Simulation summary

Task: estimate the AM05 result for CsKNaLuF6 (space group I-4) (remark: doubtful: it includes the strain energy of another functional's geometry).
Answer: energy of mixing from K2NaLuF6 and Cs2NaLuF6 in the I4/m structure 7.725 meV/atom